DFT results

Within r²SCAN, the (001) surface of FeSi-type OsSi (9.6 Å thick film) is found to have an average nearest-neighbor distance ⟨d_NN⟩ of 2.370 Å, a slab thickness between the outermost nuclei of 8.271 Å and a minimum interatomic distance of 2.292 Å. TaVP2 [Imm2, #44] was studied in PBEsol, where its atomic volume equals 14.3 Å^3/atom.